[r²SCAN+rVV10//rev-vdW-DF2] the reaction (CH3)2NNH2* → N(CH3)2* + NH2* on Pt(111) (remark: the same calculation in rev-vdW-DF2 missed its lab check; no saddle was found on the path): energy of the highest point on the proposed path relative to the adsorbed reactant = 0.58 eV, apparent barrier along the proposed path, referenced to the gas-phase reactant = -1.41 eV
[HISS] MgO (No. 225), sodium replacing magnesium (Na_{Mg}), overall spin moment 1 μB when the defect charge is 0, 0 μB when it is -1: offset ΔQ of the potential energy curve minima for charge states 0 and -1 = 1.53 amu^½ Å, largest atomic displacement between the 0 and -1 charge states = 0.14 Å
[r²SCAN molecular dynamics] initially clean TiN(100) surface with H added to a coverage of 2.8 × 10¹⁴ cm⁻², recoil ejection of TiH from the surface, 8.873 eV of recoil energy imparted along the outward normal to the entire TiH moiety, attached via 5 Ti–N bonds with its Ti lying 1.74 Å beneath the topmost atom, 0.71 nm² simulation cell, 0 K, single run: TiH center-of-mass kinetic energy along the surface normal at 8.8 fs = 8.04 eV, TiH center-of-mass kinetic energy along the surface normal at 19.3 fs = 5.93 eV, TiH center-of-mass kinetic energy along the surface normal at 29.8 fs = 3.82 eV, TiH center-of-mass kinetic energy along the surface normal at 44.8 fs = 2.07 eV, TiH center-of-mass kinetic energy along the surface normal at 64.3 fs = 1.19 eV, TiH center-of-mass kinetic energy along the surface normal at 91.3 fs = 0.71 eV
[DFT-HSE06] zircon-type ZrSiO4, gold replacing zirconium (Au_{Zr}), Δμ_i = 0 for all elements, relative to the elemental phases (remark: a hybrid suits this metal reservoir poorly; not checked against measurements): E_form at the VBM (q = -1) = 17.03 eV, E_form at the VBM (q = -2) = 19.66 eV, E_form at the VBM (q = -3) = 24.27 eV
[ωB97M-V/SMD//B3LYP-D4 with 12 explicit outer waters and a learned potential's vibrations] aqueous conversion of [Ce(O2)(H2O)7]²⁺ (tricapped trigonal prismatic, singlet, ligand bound by 2 O) to [Ce(O2)(H2O)6]²⁺ (dodecahedral, singlet, ligand bound by 2 O), balanced by liquid water; ligand, in any protonation state: peroxide (remark: not checked against measurements; unsure by about 10 kJ/mol): standard-state Gibbs free energy change (25 °C) = 22.0 kJ/mol
[DFT-PBEsol] Cu segregant at the N-terminated Mo(110)/WC-type TaN(0001) coincidence interface, solute coverage 1 atom per 1.05 nm², 15:14 coincidence cell, 0.4° rotation, TaN strained 1.4% and -0.7% (remark: not checked against measurements; an idealized interface, with no sites tried inside the TaN): ΔE_seg for the most stable segregation site, bulk Mo substitutional reference (negative = attractive) = -0.40 eV
[DFT-r2SCAN] wurtzite ZnO (No. 186), copper-gallium pair (Cu_{Zn}–Ga_{Zn}), q = 0: QTAIM charge of a single O atom 1.2 Å away from the defect centre = -1.27 e, QTAIM charge of a single O atom 2.4 Å away from the defect centre = -1.25 e, mean QTAIM charge q(O) of 2 atoms 2.5 Å from the centre of the defect = -1.27 e, QTAIM charge of a single Zn atom 2.7 Å away from the defect centre = 1.28 e, QTAIM charge of a single O atom 2.7 Å away from the defect centre = -1.29 e, QTAIM charge of a single Zn atom 2.8 Å away from the defect centre = 1.28 e
[r²SCAN ΔSCF on r²SCAN+rVV10 geometries] OH-terminated m-ZrO2(-111) (4.5 bridging OH nm⁻²), C atom (bonded to H and 3 F) of intact adsorbed CHF3, adsorption density 0.75 nm⁻² (remark: not checked against measurements; less sure, as electrons probably drifted into a level that the hole pulls down): C 1s XPS peak shift on the binding-energy scale (zero at C bonded to H and 3 F in gas-phase CHF3) = -1.49 eV, final-state (screening) contribution to the C 1s binding-energy shift relative to C bonded to H and 3 F in gaseous CHF3 = -1.54 eV
[DFT-r2SCAN] In substituting for Ti in amorphous Ti47N33O20, unweighted average over sites (remark: a learned potential made the glass): Bader partial charge of indium = 1.25 e, V_B(In) = 13.4 Å3, local magnetic moment of In = 0 Bohr magnetons, separation of the indium atom from its closest neighbor = 2.16 Å
[DFT-PBEsol] clean hexagonal La2O3(0001), band of the torsion of CH3 bonded to N (mixed with the skeletal bend at N bonded to two C and two La; one mode per cell) at the reacting site after the step SiMe3(NMe2) → SiMe3* + NMe2*, 1.2 nm² supercell (remark: not checked against measurements; the product may have lower forms; less sure, as it couples to atoms that were held): IR intensity per cell with the field normal to the surface = 0.1 km/mol
[DFT-PBEsol] H-saturated Si(100)-2×1 (two H per dimer, one on each Si), band of the C-C stretch of CH bonded to two C (mixed with the bend of CH bonded to two C; 2 modes per cell) at the reacting site after the step Si-H* + Ir(acac)3 → Si-Ir(acac)2* + Hacac, 1.2 nm² supercell (remark: not checked against measurements; the product may have lower forms): IR intensity per cell with the field normal to the surface = 1.0 km/mol
[transition-state theory on r²SCAN+rVV10 with RPBE's prefactor] isolated Al adatom on Co(0001) under 1.5% biaxial compressive strain (remark: not checked against measurements): jump rate per path along the easiest diffusion direction at 25 °C = 6.2e+09 s⁻¹, jump rate per path along the easiest diffusion direction at 100 °C = 2e+10 s⁻¹, jump rate per path along the easiest diffusion direction at 250 °C = 7.5e+10 s⁻¹
[ωB97M-V//ωB97X-D3(BJ)] gas-phase dissociative electron attachment e⁻ + MnEt(CO)4 → Mn(CO)4 + C2H5⁻ (remark: not checked against measurements; the double hybrid and the other functionals disagree; a ground state's spin is unsure): thermodynamic threshold energy at 0 K = 2.92 eV
[ωB97M-V/SMD//B3LYP-D4 with no outer waters] aqueous conversion of [Zn(C2H4NO2)3]⁻ (distorted octahedral, singlet, ligand bound by 3 amine N and 3 carboxyl O) to [Zn(C2H4NO2)3(H2O)]⁻ (octahedral, singlet, ligand bound by 3 amine N and 2 carboxyl O), balanced by liquid water; ligand, in any protonation state: glycinate (remark: not checked against measurements): standard-state Gibbs free energy change (25 °C) = 29.3 kJ/mol
[HSE06 on r²SCAN+rVV10 geometries] Mg-Ti co-doped wurtzite AlN with 16.7% Mg and 16.7% Ti on the cation sites, film orientation (0001), biaxial strain +1%, one Al32Mg8Ti8N48 SQS, switching path: uniform, via layered hexagonal (remark: not checked against measurements): ferroelectric switching energy barrier = 186.9 meV per formula unit
[rev-vdW-DF2] AlN(10-10), with one OH on each top Al and one H on each top N, band of the O-H stretch of hydrogen-bonded OH bonded to Al (one mode per cell) at the reacting site after the step O-H* + SiMe3(NMe2) → O-SiMe3* + HNMe2, 0.9 nm² cell (remark: the product may have lower forms): mean bond distance of the stretching bonds = 0.979 Å
[rev-vdW-DF2] SiH2I adsorbate on Si-terminated NiSi2(111) bearing 6.1 I atoms nm⁻², 1.15 nm² surface supercell: minimum Si(ads)-Si(surf) bond distance = 2.38 Å, minimum bond length from adsorbed-species iodine to surface silicon = 2.98 Å, Si–H bond distance in the adsorbate = 1.48 Å, Si–I bond distance in the adsorbate = 2.55 Å
[optB86b-vdW on r²SCAN geometries] IrO2 (P42/mnm), Sn on O's site (remark: not checked against measurements): Sn impurity formation energy, referenced to bulk Sn and O2 = 6.53 eV
[DFT-PBEsol] Ni (No. 225), under (110)[001] shear, all other stress components relaxed (remark: past the first instability in PBEsol): minimum phonon frequency over q-points commensurate with a small supercell at a shear strain of 17.5% (excluding acoustic modes at Γ, imaginary given as negative) = 0.88 THz, minimum phonon frequency over q-points commensurate with a small supercell at a shear strain of 21% (excluding acoustic modes at Γ, imaginary given as negative) = -1.95 THz, minimum phonon frequency over q-points commensurate with a small supercell at a shear strain of 24.5% (excluding acoustic modes at Γ, imaginary given as negative) = -3.43 THz, minimum phonon frequency over q-points commensurate with a small supercell at a shear strain of 28% (excluding acoustic modes at Γ, imaginary given as negative) = -4.41 THz
[HSE06 on r²SCAN geometries] amorphous gallium-zinc oxide (5:1 Ga:Zn), O atom (bonded to 3 Ga and 1 Zn; 2.95 Å from the defect) at an O vacancy holding one H (charge -1; as H on metal; the missing O was bonded to 3 Ga; nearest metals Ga at 1.9 Å, Ga at 2.0 Å, Ga at 2.5 Å, Ga at 2.9 Å and Zn at 3.0 Å) (remark: such values missed their lab check; a learned potential made the glass; metals trap two of the electrons; includes a lasting rearrangement of the glass): C_Q(¹⁷O) = 3.54 MHz
[DFT-r2SCAN] Pca2₁ HfO2 with 6.25% Lu on cation sites, compensated by vacancies on 1.56% of O sites, (111)-oriented film, ε = +2% (biaxial), one Hf30Lu2O63 special quasirandom structure, monodomain, x1 along the long cell axis, x3 along P referenced to fluorite (remark: not checked against measurements): substrate-clamped piezoelectric constant d33,f in the out-of-plane direction = -0.15 pm/V
[r²SCAN+rVV10] OH-terminated SiO2(101) (α-cristobalite, single silanols, 4.9 OH nm⁻²), etch step (*NH)2(*O)SiF + HF(g) + H2O(g) → (*NH)2SiF2 + *OH + H2O(g) (HF breaking the Si-O back bond, with H2O as the proton's relay; NH in place of two of the site's O neighbours), 1.63 nm² supercell: slab valence band maximum (VBM) including surface states, relative to vacuum, before reaction = -7.33 eV, vacuum-referenced lowest unoccupied eigenvalue of the slab prior to the step = -1.48 eV, highest occupied energy level of the slab relative to vacuum after the reaction step and removal of any gaseous product = -7.37 eV, vacuum-aligned lowest unoccupied level of the product slab, free of gaseous products = -1.50 eV
[LAK on r²SCAN geometries] α-Ga2O3 (R-3c) with Zr on 6.25% of the Ga sites (2.6×10²¹ cm⁻³), periodic array of neutral dopants, at the undoped r2SCAN lattice, no spin-orbit coupling (remark: not checked against measurements; dopant states pin the Fermi level, so the carrier count is an estimate): rigid-band Fermi level above the CBM of the pristine host at the same electron density = 1.648 eV, electronic density of states at E_F from the undoped band structure, rigidly filled with the same number of conduction electrons = 2.7e+21 per eV per cm³
[r²SCAN+rVV10] bare W(110), O atom (bonded to C, and to 2 W of the surface; one of 2 alike) of intact adsorbed CoCp(CO)2, coverage 0.88 per nm² (remark: at best metastable, as a reacted form is lower): bond distance R(O–C) = 1.38 Å, shortest O–W bond length to the surface = 2.14 Å, longest O–W bond length to the surface = 2.31 Å, height h above the top non-H atom of the adsorbate-free slab = 1.8 Å
[rev-vdW-DF2] Al(CH3)3I(a) → Al(CH3)2I(a) + CH3(a) on the molybdenum (111) surface (remark: this method missed its lab check; only an estimate, as no saddle converged; further bonds break past the saddle; the top lies below the separated reactants or products): energy barrier for the surface reaction from the adsorbed initial state = -0.08 eV
[rev-vdW-DF2] atomic N adlayer on Rh(100), 1.16 nm² surface supercell: work function for an areal density of 6.9 adsorbates per nm² = 5.62 eV, layer-averaged Bader charge of the adsorbates at a surface density of 6.9 nm⁻² = -0.81 e, work function for an areal density of 7.7 adsorbates per nm² = 5.59 eV, layer-averaged Bader charge of the adsorbates at a surface density of 7.7 nm⁻² = -0.76 e
[r²SCAN + one-dimensional multiphonon theory with HSE06 coupling] HfZrO4 (Pc), interstitial O, net spin 1 μB at charge -1 and 0 μB at charge -2 (remark: one charge is never the lowest (negative U); the host also self-traps holes; from an extrapolated curve; near or past the s-wave limit, so it only shows fast capture; depends on where the coupling is taken; such values missed their lab check badly, and real capture can be far faster): hole capture cross section by direct multiphonon emission at room temperature for the defect in charge state -2 = 1.1e-13 cm²
[DFT-r2SCAN] InGaZnO4 (No. 10), nitrogen-hydrogen pair (N_{O}–H_{i}), cation-ordered structure, O site coordinated by 2 Ga + 2 Zn, average distance 2.03 Å, total magnetic moment 1 μB for q = +3 and 0 μB for q = +2, metastable configuration for q = +2 (remark: one charge is never the lowest (negative U); the pair isn't bound at some charges; one charge would lose its carrier to a band): offset ΔQ of the potential energy curve minima for charge states +3 and +2 = 3.14 amu^½ Å, largest atomic displacement between the +3 and +2 charge states = 0.24 Å
[ωB97M-V/SMD//B3LYP-D4] aqueous cleavage of the Si-P bond of SiF3-PH2 (a cluster model of phosphorus-doped silicon) by F⁻, 3 added explicit waters, c(etchant) = 1 mol/L, along the associative path (remark: this method missed its lab check): gas-phase electronic energy component of the Gibbs free energy of activation at 25 °C = 164.1 kJ/mol, implicit solvation term in ΔG‡ (25 °C) = -106.4 kJ/mol, zero-point energy contribution to the Gibbs free energy of activation at 25 °C = -8.1 kJ/mol, ΔH‡_thermal (25 °C, excl. ZPE) = -7.8 kJ/mol, entropy term (-TΔS) of the free energy barrier at 25 °C = 17.4 kJ/mol
[DFT-r2SCAN] Ta2Si (I4/mcm), free-standing 0.72 nm thick (100) film, 7 atomic layers, both faces Si-terminated: separation of atomic planes 1 and 2 from the top after relaxation = 1.037 Å, separation of atomic planes 2 and 3 from the top after relaxation = 1.052 Å, separation of atomic planes 3 and 4 from the top after relaxation = 0.975 Å
[rev-vdW-DF2] CH3C(CH3)C(CH3)CH3(ads) on RuAl(110) with Al/Ru termination (remark: this method missed its lab check): energy of adsorption (negative = exothermic) = -1.18 eV, formation energy with CH4(g) and H2(g) as reference states = 3.30 eV
[TASK on r²SCAN+rVV10 geometries] ferroelectric o-phase (Pca21) ZrO2 (001) layer between two grounded Mo (110) contacts, 8 cation planes thick, bcc Mo strained to fit the film, abrupt single-domain model, polarization counted from cubic fluorite, with 1 O added for each outermost cation at its top interface, polarized away from the top interface (remark: not checked against measurements): out-of-plane E-field in the film (negative if depolarizing) = -2.3 MV/cm